DFT results

With BLYP, we obtain for the Pt-Cu-Al compound PtCu$_{5}$Al$_{2}$ (R$\bar{3}$m) (external pressure of 6 GPa) a calculated band gap E$_{g}$ of 0.00 eV. Calculations on a sheet of SnSiS$_{2}$Se$_{2}$ (strained +2.4% along both in-plane axes) with PET-OMat-S+D3(BJ) (machine-learned potential) yield a strain energy E$_{s}$ of 12.59 meV per atom and an average in-plane stress σ$_{2D}$ (+ tensile, − compressive) of 2.156 N/m. With optB86b-vdW, we obtain for V$_{6}$CN$_{5}$ (P2/m) (under biaxial strain of +1% in the (001) plane) a density of states within about 0.4 eV of the Fermi energy of 0.826 states/eV per atom. Calculations on CsKMnH$_{6}$ (cesium potassium manganese hydride) (F$\bar{4}$3m) with SCAN yield a maximum local spin moment of 3.040 μB. Calculations on Ge$_{2}$As$_{2}$Te$_{5}$ (P$\bar{3}$m1) (uniaxial strain ∥ [11$\bar{2}$0]: +1.5%, transverse dimensions constant) with HSE06@PBE (remark: doubtful: the k-points may have missed a band edge, or a crossing of bands) yield a calculated E$_{g}$^dir of 0.631 eV. Calculations on B$_{3}$P$_{2}$As (I$\bar{4}$m2) (uniaxial [100] strain of -1%) with MACE-MPA-0+D3(BJ) (machine-learned potential) yield a cell volume per atom of 12.0 Å3/atom. With DFT (PBEsol), we obtain for In$_{2}$GaPAs$_{2}$ (P$\bar{4}$m2) an elastic constant C$_{44}$ of 41.24 GPa, a Poisson's ratio (Voigt–Reuss–Hill average) of 0.283, an empirically estimated Vickers hardness of 4.804 GPa, an isotropic aggregate V$_{P}$ of 4.477 km/s, an isotropic aggregate V$_{S}$ of 2.463 km/s and a θ$_{D}$^el of 278.3 K. With PET-OMat-S (machine-learned potential), we obtain for alpha-Mg$_{3}$Sb$_{2}$ (biaxially strained by +1% in the (11$\bar{2}$0) plane, cell otherwise fixed) (remark: without LO-TO splitting) a highest optical phonon frequency at Γ of 233 cm-1.